DFT results

Q: What does PBEsol ΔSCF on r2SCAN+rVV10 geometries give for a surface In atom (bonded to 3 O, and to C of the adsorbate; 0.5 Å below the adsorbate-free surface's top heavy atom) beside reacted ZnEt2 (split into C2H5Zn (on O) and C2H5 (on In)) on bare a-InGaZnO$_{4}$ (θ = 0.86 nm⁻²) (remark: its lab check passed, but had no case like this; one small patch, and a learned potential made the glass; its calibration, in a metal, may not carry over; other products may be lower)?
A: The core-level In 3d5/2 binding energy (from the vacuum level of the adsorbate-free surface, calibrated to one measured line) is 450.10 eV.

Task: estimate the ωB97M-V/C-PCM//B3LYP-D4 result for the aqueous oxidation of the Si-H bond of Si-H on the dimer of a nine-atom cage cut from Si(100) and capped with H (a cluster model of silicon) by peracetic acid (microsolvated by 3 additional waters, 1 mol/L etchant, concerted oxidation) (remark: this method missed its lab check).
Answer: Gibbs energy of the reactant complex relative to the separated reactants (25 °C) 32.6 kJ/mol and Gibbs energy of the product complex relative to the separated reactants (25 °C) -379.2 kJ/mol

Q: What does HSE06+D3(BJ) give for interstitially incorporated H close to where an amorphous HfO$_{2}$ film meets a single layer of MoS$_{2}$ (4.3 Å deep in the a-HfO$_{2}$ layer measured from interface 1, with bonds to 1 Hf and 1 O when charged +1, and to 2 Hf when charged -1) (remark: one site in one model; one charge is only metastable; its depth differs with its charge; this method missed its lab check; includes rebonding)?
A: The mass-weighted displacement ΔQ between the charge states (+1/-1) is 10.8 amu^½ Å.

Q: What does PBEsol give for an individual Ag adatom on the (2×1) reconstruction of Si(100) with all dimer atoms singly H-terminated (non-reacted adsorption configuration) (remark: the same calculation in r2SCAN+rVV10 missed its lab check)?
A: The binding energy against the free atom (positive if bound) is 1.51 eV.

Q: What does HSE06 give for an oxygen divacancy in monoclinic hafnium(IV) oxide (charge +1, spin 1/2, on the O site with 4 Hf at a mean 2.20 Å and the O site with 3 Hf at a mean 2.08 Å, about C1 symmetry, nucleus: Hf with 5 O at 2.03 to 2.23 Å, 3.43 Å from the atom with the most spin)?
A: The net spin on the atom (in its Voronoi cell) is 0.201 electrons, the net p spin on the atom (in its PAW sphere) is 0.005 electrons and the net d spin on the atom (in its PAW sphere) is 0.094 electrons.

Q: What does r2SCAN give for O on the Se site paired with a H interstitial in 2H-tungsten(IV) selenide (2H polytype, at the measured lattice, charge +1, atom: W with 1 O at 2.19 Å and 5 Se at 2.51 to 2.53 Å, 2.2 Å from the defect)?
A: The Bader charge of W (ground state) is 1.19 e and the change in the Bader charge of W (from the perfect crystal) is 0.09 e.

Task: estimate the transition-state theory on rev-vdW-DF2//r2SCAN+rVV10 result for (ethylcyclopentadienyl)(pyrrolyl)ruthenium adsorbed on a full inhibitor layer of acetylacetone (enol) (bound by Hacac → C5H7O2* + ½ H2; 2.5 per nm²), less one molecule per cell, on Ru(0001) (clean surface) (slab cell with a surface area of 1.57 nm²) (remark: not checked against measurements; with estimated vibrations).
Answer: Arrhenius activation energy of molecular desorption (250 °C) 1.17 eV, log10 of the rate constant of molecular desorption in s⁻¹ (150 °C) 4.2, log10 of the rate constant of molecular desorption in s⁻¹ (250 °C) 6.9 and log10 of the rate constant of molecular desorption in s⁻¹ (350 °C) 8.7

Q: What does DD-PBE0 on HSE06 geometries give for a H interstitial in α-quartz silicon(IV) oxide (charge 0, spin 1/2, about C2 symmetry, nucleus: Si with 4 O at 1.61 Å, 3.62 Å from the atom with the most spin, mean of 2 alike) (remark: this charge is never the stable one)?
A: The net spin on the atom (in its Voronoi cell) is 0.002 electrons.

Task: estimate the TASK on r2SCAN geometries result for GaAs (F-43m) with S on 3.12% of the As sites (6.9×10²⁰ cm⁻³) (periodic array of neutral dopants, at the undoped r2SCAN lattice, no spin-orbit coupling) (remark: not checked against measurements).
Answer: energy of the conduction valley at L relative to the band edge (undoped host) 0.337 eV and change on doping in the energy of the conduction valley at L relative to the band edge 0.107 eV

Task: estimate the PBE0-D3(BJ)/SMD//B3LYP-D4 result for Ge–O hydrolysis of SiGe oxide by liquid water (cluster model: Ge(OH)$_{3}$-OSi(OH)$_{3}$) (pure water, 3 explicit water molecules added, associative alternative to the lowest pathway identified) (remark: this method missed its lab check).
Answer: Gibbs energy barrier at 25 °C (largest rise from the reactants or any minimum reached first) 45.2 kJ/mol

Q: What does r2SCAN+rVV10 give for a C atom (in C2H5S; bonded to 3 H and C) of reacted EtSH (split into C2H5S (on La) and H (on O)) on hydroxylated (0001) surface of hexagonal La$_{2}$O$_{3}$ with 10.0 OH groups per nm² (θ = 0.83 nm⁻²) (remark: one of several forms of this termination; the surface is metastable, as it has a lower form; other products may be lower)?
A: The shortest bond length C-H is 1.09 Å, the longest bond length C-H is 1.10 Å, the bond length C-C is 1.52 Å and the height above the adsorbate-free surface's top heavy atom is 2.0 Å.

Task: estimate the r2SCAN-D4//PBE0-D3(BJ) result for the gas-phase reaction La(vinyl)3 → LaH(vinyl)2 + C2H2 (remark: not checked against measurements).
Answer: reaction enthalpy at 298 K 201.8 kJ/mol

Task: estimate the RPBE result for the MnP-type NiSi(010) / about 5 Å of melt-quenched TaN / MnP-type NiSi(010) junction (3 small samples computed, value for the lowest in energy, bottom layer written first and top layer last, close-packed atomic rows parallel) (remark: the same calculation in r2SCAN missed its lab check; a learned potential made the glass; the film has reacted with the leads).
Answer: rigid work of separation (at the weakest rigid cut) 2.86 J/m², relaxed work of separation (at the weakest rigid cut) 1.85 J/m², rigid work of separation (between the lower NiSi and the TaN) 2.99 J/m² and rigid work of separation (between the TaN and the upper NiSi) 2.86 J/m²

Q: What does r2SCAN+rVV10 give for a surface Ti atom (bonded to 7 Si, and to C and Co of the adsorbate; 0.1 Å below the adsorbate-free surface's top heavy atom) beside intact adsorbed CoCp(CO)2 on clean (001) face of TiSi$_{2}$ in the C54 structure (θ = 0.64 nm⁻²) (remark: the thin slab distorts; the surface is metastable, as it has a lower form; at best metastable, as a reacted form is lower; a bond of the surface opens)?
A: The shortest bond length Ti-Si is 2.52 Å, the longest bond length Ti-Si is 2.97 Å, the bond length Ti-C (to the adsorbate) is 2.12 Å and the bond length Ti-Co (to the adsorbate) is 2.69 Å.

Task: estimate the PBE0-D3(BJ)//ωB97X-D3(BJ) result for the gas-phase dissociative electron attachment e⁻ + Te(OMe)2 → Te(OMe) + OCH3⁻ (remark: not checked against measurements).
Answer: thermochemical threshold energy at 0 K 0.82 eV

Q: What does LAK + Landauer transport give for H solute at the fcc Rh Σ5 (001) twist boundary (interstitial site, solute coverage 1.38 atoms/nm²) (remark: the same calculation in r2SCAN missed its lab check on pure metals' clean boundaries; may not be converged)?
A: The specific resistance added to the clean boundary's is 0.010 fΩ m², the specific resistance is 0.385 fΩ m², the mean electron reflection probability is 48.0 % and the Landauer conductance per area is 1.247 ×10¹⁵ S/m².

Task: estimate the r2SCAN result for an O atom (bonded to 1 In, 1 Ga and 3 Zn at 2.01 to 2.31 Å) in amorphous multicomponent oxide with In, Ga and Zn cations in a mole ratio of 1:3:2 (pristine, quenched model 3) (remark: such values missed their lab check; a learned potential made the glass).
Answer: quadrupole coupling C_Q of ¹⁷O 1.69 MHz and field-gradient asymmetry η 0.55

Task: estimate the RPBE//rev-vdW-DF2 result for the reaction Mo(CH3C(CH2)(CH3)N)* → Mo* + CH3C(CH2)(CH3)N* on Si-terminated tetragonal MoSi2(112) (remark: no saddle, and the path may rise further).
Answer: energy of the proposed path's top above the adsorbed reactant 1.30 eV

Task: estimate the ωB97M-V//ωB97X-D3(BJ) result for the gas-phase dissociative electron attachment e⁻ + SiCl3(OH) → SiCl3 + OH⁻ (remark: not checked against measurements).
Answer: thermochemical threshold energy at 0 K 3.85 eV

Task: estimate the PBEsol + a Boltzmann size-effect model result for ε-Ti2N (space group P42/mnm) (averaged over orientations, single crystal with fully diffuse surfaces) (remark: not checked against measurements; its bulk resistivity comes from a calculation that missed its lab check).
Answer: square-wire resistivity at 295 K (5 nm wide) 55.8 μΩ cm, square-wire resistivity at 295 K (10 nm wide) 39.7 μΩ cm, square-wire resistivity at 295 K (20 nm wide) 31.8 μΩ cm and square-wire resistivity at 295 K (50 nm wide) 27.3 μΩ cm

Task: estimate the transition-state theory on rev-vdW-DF2//r2SCAN+rVV10 result for trimethylaluminium adsorbed on Cu(111) (clean surface) (slab cell with a surface area of 0.88 nm²) (remark: this method missed its lab check on desorption).
Answer: Arrhenius activation energy of molecular desorption (250 °C) 0.66 eV, log10 of the rate constant of molecular desorption in s⁻¹ (150 °C) 9.2, log10 of the rate constant of molecular desorption in s⁻¹ (250 °C) 10.7, log10 of the rate constant of molecular desorption in s⁻¹ (350 °C) 11.7 and log10 of the rate constant of molecular desorption in s⁻¹ (450 °C) 12.4

Q: What does HSE06-D3(BJ)//r2SCAN+rVV10 give for the reaction OH* + EtSH → SEt* + H2O (surface group's replacement) on hydroxylated anatase TiO$_{2}$(001) with 4.7 terminal OH/nm² (lateral cell area of 1.28 nm²) (remark: not checked against measurements; the barrier may be largely the molecule's release from another site)?
A: The activation barrier (from the adsorbed state) is 0.95 eV, the transition-state energy (relative to the separated reactants) is 0.19 eV, the reverse barrier (from the adsorbed products) is 0.26 eV and the overall barrier (largest rise from any state to a later one, desorption included) is 0.95 eV.

Task: estimate the rev-vdW-DF2 result for the N_S + V_S pair on opposite faces of a free-standing 2H-MoS$_{2}$ monolayer (remark: such values missed their lab check).
Answer: transition level above valence band (+1/0) 0.55 eV, transition level below conduction band (+1/0) 1.18 eV, transition level relative to the vacuum level (+1/0) -5.61 eV, transition level above valence band (0/-1) 1.52 eV, transition level below conduction band (0/-1) 0.21 eV and transition level relative to the vacuum level (0/-1) -4.64 eV

Q: What does LDA give for polar orthorhombic (Pca21) ZrO2 with Ta on 12.5% of the cation sites and N on 6.25% of the anion sites (stress-free, one quasi-random Zr28Ta4O60N4 cell, uniform polarization reversal with the polar and spacer layers swapping roles) (remark: not checked against measurements)?
A: The energy of the reversed state relative to the start, with the dopants left in place is 36.4 meV per formula unit and the spontaneous polarization (half the charge switched along c) is 59.1 μC/cm².